DFT results

At the transition-state theory on r²SCAN+rVV10 level, MoO2Cl2 adsorbed on a full inhibitor layer of benzotriazole (bound by benzotriazole + NH2* → C6H4N3* + NH3; 3.4 per nm²), less one molecule per cell, on amorphous Si3N4, surface groups: 4.3 NH2/nm² + 4.3 NH/nm² (1.16 nm² supercell) (remark: not checked against measurements; one patch of a glass that a learned potential made; the slab has a lower form; with estimated vibrations) shows a Arrhenius activation energy of molecular desorption (400 °C) of 1.06 eV, a log10 of the prefactor of molecular desorption in s⁻¹ (400 °C) of 17.3, a log10 of the rate constant of molecular desorption in s⁻¹ (250 °C) of 7.1, a log10 of the rate constant of molecular desorption in s⁻¹ (400 °C) of 9.4 and a log10 of the rate constant of molecular desorption in s⁻¹ (550 °C) of 10.8.
At the transition-state theory on optB88-vdW//r²SCAN+rVV10 level, RuO4 adsorbed on amorphous Al2O3 surface bearing 7.2 OH groups per nm² (1.11 nm² supercell) (remark: not checked against measurements; includes a surface proton's move; one patch of a glass that a learned potential made; the slab has a lower form) shows a Arrhenius activation energy of molecular desorption (250 °C) of 0.75 eV, a log10 of the rate constant of molecular desorption in s⁻¹ (150 °C) of 7.0, a log10 of the rate constant of molecular desorption in s⁻¹ (250 °C) of 8.7, a log10 of the rate constant of molecular desorption in s⁻¹ (350 °C) of 9.8 and a log10 of the rate constant of molecular desorption in s⁻¹ (450 °C) of 10.6.